half-Heusler LiCdAs
functional: r2SCAN
mean longitudinal polar phonon: 29 meV

Ba2ZnAsN in P21/m
functional: r²SCAN+rVV10 and r²SCAN
mean longitudinal polar phonon: 31 meV

Al$_8$SiO$_{14}$ in Pmc2$_1$, orthorhombic
functional: r2SCAN
mean longitudinal polar phonon: 91 meV

MgZnSe2 in P-4m2
functional: r²SCAN+rVV10 and r²SCAN
mean longitudinal polar phonon: 35 meV